First-principles data

compound & space group & functional & result & lab value \\
\hline
Ho5Tl3 & #140 & r2SCAN meta-GGA & calculated density 10.58 g cm⁻³; energy above the convex hull of competing phases 29 meV/atom; total DOS at the Fermi energy 0.48 per eV per atom & - \\
NaCl-type lanthanum mononitride & - & r2SCAN meta-GGA & calculated density 6.80 g cm⁻³; E_coh 5.88 eV/atom & density 6.813 g/cm³ (X-ray), cohesive energy 6.26 eV per atom \\
Zr2GaC & P63/mmc & revTPSS & calculated density 6.53 g cm⁻³; total DOS at the Fermi energy 0.33 per eV per atom & - \\
Ta6W3Mo & P21/m & r2SCAN meta-GGA & calculated density 16.93 g cm⁻³; energy above the convex hull of competing phases 21 meV/atom; E_coh 7.82 eV/atom; total DOS at the Fermi energy 0.88 per eV per atom & - \\